First-principles data

| crystal | symmetry | system | method | result |
|---|---|---|---|---|
| Gd₄Mg₃Co₂ | P2/m | - | r²SCAN | volume 24.8 Å³ per atom |
| BaLaBiMnO6 | P21 | - | r2SCAN+U | net magnetic moment 0.00 μB per atom |
| AgNiF3 | P63/mmc | - | GGA-PBE | computed least direct gap 0.51 eV |
| hollandite KIr₄O₈ | I4/m | - | GGA-PBE | density 9.60 g/cm³; energy above competing phases 34 meV/atom; cohesive energy 5.09 eV/atom; states at Fermi level 0.76 per eV per atom |
| Na4Cu2S3 | C2/m | no spin | r²SCAN | formation energy -0.90 eV per atom |
| LiEuAs | P-62m | - | GGA-PBE | largest atomic moment 6.78 μB; magnetisation 1.21 T; size of the spin polarisation at Fermi level 100 %; lead of parallel spins over the best other order 18 meV per magnetic atom |
| VO | P6₃/mmc | double counting: following, kelvin: 600 | PBEsol+DMFT at 600 K, paramagnetic | paramagnet's gap by DMFT 1.5 eV; paramagnet's largest lasting local moment along one axis by DMFT 2.8 μB; largest instantaneous local moment along one axis by DMFT 2.90 μB |
| NaMoSi₂O₆ | I4₁/acd | - | r²SCAN | volume 13.2 Å³ per atom |